compound & space group & system & theory & remark & formation energy [eV] \\
\hline
Sc5In3N8 & Pmmm & neutral In vacancy (site 3 of 3), 32-atom cell, from the pure elements & MACE-MPA-0 (machine-learned potential) & - & 2.2 \\
Sc$_3$PdO & No. 63 & neutral vacancy on the Sc sublattice (14-fold site), 30-atom cell, from the pure elements & vdW-DF2 & doubtful: it includes the strain energy of another functional's geometry & 1.6 \\
BaFeRhP$_2$ & No. 119 & neutral antisite Fe on the Rh sublattice, 25-atom cell, from the pure elements & r2SCAN & - & 0.7 \\
Ti$_2$Ni$_3$Cu & No. 164 & neutral antisite Ni on the Ti sublattice, 36-atom cell, from the pure elements & LDA & doubtful: it includes the strain energy of another functional's geometry & 0.5 \\